formula; symmetry; system; theory; result
tetragonal Ti2TaNbN4 (titanium tantalum niobium nitride); I4/mmm; -; MACE-MPA-0 (machine-learned potential); "VRH shear modulus G 104.2 GPa; polycrystalline Young's modulus (Hill) 277.5 GPa; elastic modulus C11 575.6 GPa; elastic modulus C12 121.1 GPa; elastic modulus C13 118.5 GPa; elastic modulus C33 599.4 GPa"
orthorhombic Ba2SiO4; Pnma; Cr dopant on a Si site (CrSi), 1 of 4 replaced; DFT (PBEsol); "net spin magnetization integrated over the cell 2 μ_B; maximum local spin moment 1.459 μ_B"